Simulation summary

| compound | case | method | remark | result |
|---|---|---|---|---|
| cleavage of HCN* into CH* and N* on the Al/Cu-terminated (101) surface of θ-phase CuAl2 | - | RPBE//rev-vdW-DF2 | the surface itself rearranges | forward barrier Ea,fwd, referenced to the adsorbed reactant 1.00 eV; transition-state energy relative to the gas-phase reactant 0.37 eV |
| O vacancy near the HfO2/SiO2/Si0.75Ge0.25(001) interface (Si0.75Ge0.25 strained to Si) | 2.6 Å into the amorphous SiO2 from interface 1, the upper (001) face of Si0.75Ge0.25 against SiO2, total charge 0, reaction: among the atoms of Si-Si + a free H atom, a step that breaks Si-H and forms Si-Si and Si-H | RPBE | one path at one site in one model; the start was held apart, and is no minimum; not checked against measurements | total-energy change from initial to final state -2.05 eV |
| Ga/V co-doped orthorhombic Pbcn HfO2 with 9.38% Ga and 9.38% V on the cation sites | zero external stress, random alloy modelled by one Hf26Ga3V3O64 SQS | r2SCAN+rVV10 | - | volume per cation site 35.04 Å^3 |
| uncovered (110) face of tantalum | surface Ta atom (bonded to 9 Ta, and to O and N of the adsorbate; 0.2 Å above the adsorbate-free surface's top heavy atom) beside reacted NO (split into N (on Ta) and O (on Ta)), at a coverage of 0.81/nm² | PBEsol ΔSCF on r2SCAN+rVV10 geometries | other products may be lower | BE(Ta 4f7/2) relative to the Fermi edge with single-line experimental calibration 22.34 eV; Ta 4f7/2 binding energy shift relative to the substrate peak 0.77 eV |
| HfO2(-111) (monoclinic, fluorinated, 18.3 F/nm²) | one impact of a neutral 25 eV Kr atom, incident along the surface normal, aim point 0.1 Å from the topmost Hf, trajectory 0.54 Å from F (1.8 Å above the top) and 0.10 Å from a top Hf, T = 0 K, depth measured down from the topmost host atom (negative above) | r2SCAN molecular dynamics | one trajectory, not a mean | kinetic energy of the substrate at t = 91.4 fs 12.52 eV; kinetic energy of the substrate at t = 125.5 fs 8.23 eV; kinetic energy of the substrate at t = 156.8 fs 7.37 eV; kinetic energy of the substrate at t = 210.2 fs 8.77 eV; kinetic energy of the substrate at t = 237.2 fs 7.65 eV; kinetic energy of the substrate at t = 279.2 fs 8.01 eV |
| reaction of Ru(NH2)2Cl2 with NH3 to form Ru(NH2)3Cl and HCl in the gas phase | - | collision-limit rate theory on CCSD(T)//ωB97X-D3(BJ) | the same calculation in ωB97M-V missed its lab check on rates; no saddle was found, and the real rate may be far lower; the pair may be trapped as a complex | base-10 logarithm of an upper limit to the limiting high-pressure rate constant k∞ in cm³ molecule⁻¹ s⁻¹ at 100 °C -16.5; base-10 logarithm of an upper limit to the limiting high-pressure rate constant k∞ in cm³ molecule⁻¹ s⁻¹ at 200 °C -15.1; base-10 logarithm of an upper limit to the limiting high-pressure rate constant k∞ in cm³ molecule⁻¹ s⁻¹ at 300 °C -14.1; base-10 logarithm of an upper limit to the limiting high-pressure rate constant k∞ in cm³ molecule⁻¹ s⁻¹ at 400 °C -13.4 |
| Co diffusion along the coincidence interface of Cu(111) with Al-terminated wurtzite AlN(0001) | near-coincidence 13:9 cell, rotated through 13.9°, AlN layer under -2.2% and -2.2% in-plane strain | RPBE | the same calculation in r2SCAN missed its lab check; an idealized interface | Co–V pair migration energy along [-101] (Cu sites) 0.78 eV; Co–V pair migration energy along [1-21] (Cu sites) 0.78 eV; Em of the Co interstitial/interstitialcy along [-101] 0.92 eV; Em of the Co interstitial/interstitialcy along [1-21] 0.92 eV |
| F at the Σ13 (510)[001] symmetric tilt grain boundary in bcc W | segregation site: most open W, boundary area per solute atom = 0.77 nm² | r2SCAN | this method missed its lab check; the solute relaxes over 1 Å off that site | segregation energy ΔE_seg from a bulk W substitutional site (negative if bound) -1.64 eV |